First-principles data

compound & space group & functional & shear modulus [GPa] & elastic modulus [GPa] \\
\hline
Ba₂₄NiZr₅O₃₆ & P-3, trigonal & DFT (r2SCAN) & 39 & 101 \\
Ti₈C₅ & R-3m, rhombohedral & DFT (r2SCAN) & 122 & 298 \\